crystal	space group	functional	remark	E_mix (ref. Ta2B and Ta2C, both I4/mcm) [meV atom⁻¹]
BCTa4	I422	optB88-vdW	doubtful: it includes the strain energy of another functional's geometry	0.277
B3CTa8	P422	MACE-MPA-0 (machine-learned potential)	doubtful: the cell and its end members may not have kept one structure	22.23